compound, system, functional, remark, result
"monoclinic β polymorph of Ga2O3 (C2/m) with Ga-site Ti doping (site fraction 4.17%, dopant density 1.6×10²¹/cm³)", "periodic array of neutral dopants, site beside 6 O, at the undoped r2SCAN lattice, site symmetry m, no spin-orbit coupling", r²SCAN, "not checked against measurements; dopant states pin the Fermi level, so the carrier count is an estimate", penetration of the Fermi level into the conduction band 0.264 eV
ZnO (P63mc) with Mo on 2.78% of the Zn sites (1.2×10²¹ cm⁻³), "periodic array of neutral dopants, at the undoped r2SCAN lattice, site symmetry 3m, no spin-orbit coupling", LAK on r2SCAN geometries, not checked against measurements, "Fermi level position above the CBM (pristine host, same electron density, compensating jellium) 1.653 eV"
3C-SiC (F-43m) with Sb on 3.7% of the Si sites (1.8×10²¹ cm⁻³), "periodic array of neutral dopants, at the undoped r2SCAN lattice, no spin-orbit coupling", TASK on r2SCAN geometries, not checked against measurements, "Fermi level position above the CBM (pristine host, same electron density, compensating jellium) 0.766 eV"
heavily tungsten-doped In2O3 (Ia-3) with 6.25% indium-site substitution (1.9×10²¹ cm⁻³), "periodic array of neutral dopants, site beside 6 O, at the undoped r2SCAN lattice, site symmetry 2, no spin-orbit coupling", LAK on r2SCAN geometries, "not checked against measurements; another form is close in energy, and other methods may prefer it", "Fermi level position above the CBM (pristine host, same electron density, compensating jellium) 1.660 eV"
"heavily hafnium-doped ZnO (P63mc, 6.25% of the zinc replaced, 2.6×10²¹ dopant atoms/cm³)", "periodic array of neutral dopants, at the undoped r2SCAN lattice, no spin-orbit coupling", r²SCAN, not checked against measurements, "Fermi level position above the CBM (pristine host, same electron density, compensating jellium) 2.436 eV"
F-43m SiGe containing 8.7×10²⁰ cm⁻³ of P_Ge defects (3.7% of Ge sites), "ordered alloy, periodic array of neutral dopants, at the undoped r2SCAN lattice, no spin-orbit coupling", TASK on r2SCAN geometries, not checked against measurements, "Fermi level position above the CBM (pristine host, same electron density, compensating jellium) 0.263 eV"
nitrogen-doped 4H-SiC (P6_3mc) containing 1.0×10²¹ cm⁻³ of substitutional N_C (2.08% of that sublattice), "periodic array of neutral dopants, site beside 4 Si (quasi-cubic), at the undoped r2SCAN lattice, site symmetry 3m, no spin-orbit coupling", HSE06 on r2SCAN geometries, "not checked against measurements; another form is close in energy, and other methods may prefer it", "Fermi level position above the CBM (pristine host, same electron density, compensating jellium) 0.334 eV"
3C-SiC (F-43m) with Sb on 1.56% of the Si sites (7.6×10²⁰ cm⁻³), "periodic array of neutral dopants, at the undoped r2SCAN lattice, no spin-orbit coupling", r²SCAN, not checked against measurements, "Fermi level position above the CBM (pristine host, same electron density, compensating jellium) 0.422 eV"
"Bi-doped Si (Fd-3m, 2.3×10²⁰ cm⁻³, 0.463 at.% substitutional Bi)", "periodic array of neutral dopants, at the undoped r2SCAN lattice, no spin-orbit coupling", r²SCAN, not checked against measurements, "Fermi level position above the CBM (pristine host, same electron density, compensating jellium) 0.120 eV"
β-Ga2O3 (C2/m) with I on 2.78% of the O sites (1.6×10²¹ cm⁻³), "periodic array of neutral dopants, site beside 3 Ga (1 of them tetrahedral), at the undoped r2SCAN lattice, no spin-orbit coupling", LAK on r2SCAN geometries, not checked against measurements; forms that distort the whole host were lower, rigid-band Fermi level above the CBM of the pristine host at the same electron density 1.339 eV; density of states at the Fermi energy for a rigid-band model of the pristine host with equal electron density 2.3e+21 per eV per cm³
"Nb-doped InGaZnO4 (R3m, 11.1% of In sites substituted, 1.4×10²¹ cm⁻³)", "crystal with Ga and Zn in separate layers, periodic array of neutral dopants, at the undoped r2SCAN lattice, site symmetry m, no spin-orbit coupling", r²SCAN, "not checked against measurements; another form is close in energy, and other methods may prefer it", "Fermi level position above the CBM (pristine host, same electron density, compensating jellium) 1.344 eV"
zirconium-doped P6₃mc ZnO with 2.08% substitution on the zinc sublattice (8.8×10²⁰ dopant atoms/cm³), "periodic array of neutral dopants, at the undoped r2SCAN lattice, no spin-orbit coupling", r²SCAN, not checked against measurements, "Fermi level position above the CBM (pristine host, same electron density, compensating jellium) 1.481 eV"